Compound & Case & Theory & Remark & Result \\
\hline
wurtzite GaN & pair made of substitutional germanium on the gallium site and substitutional manganese on the gallium site, q = 0, S = 5/2, approximately C1 symmetry & DD-PBE0 on HSE06 geometries & - & total spin population on the Ga atoms 0.11 electrons; total spin population on the Ge atoms 0.01 electrons; total spin population on the Mn atoms 4.53 electrons; total spin population on the N atoms 0.35 electrons \\
the Mo adatom on Al-terminated C2/m Al8Mo3(201) & ideal cut, cell with β = 101° & GGA-PBEsol & the same calculation in r2SCAN missed its lab check on pure metals' adatoms; its lowest form is Mo on Al's site plus Al adatom; a lower path may exist; may not be converged with the cell's size; uses lower magnetic states in which it wasn't relaxed; another, rearranged cut of this plane is lower; this ideal face wouldn't be stable in equilibrium & activation energy for migration along [0$\bar{1}$0] 0.93 eV; Arrhenius activation energy for diffusion (formation + migration) in direction [0$\bar{1}$0], stoichiometric material at 300 °C 1.59 eV; ΔE$_{mig}$ (∥ [0$\bar{1}$0], relative to lowest metastable state on path) 0.50 eV; energy barrier to migration at right angles to [0$\bar{1}$0] 3.59 eV; Q$_⊥$ (E$_f$ + E$_m$) for diffusion perpendicular to [0$\bar{1}$0], stoichiometric crystal at 300 °C 4.25 eV; energy difference ΔE (saddle point minus unreconstructed defect) for the path across [0$\bar{1}$0] 2.28 eV \\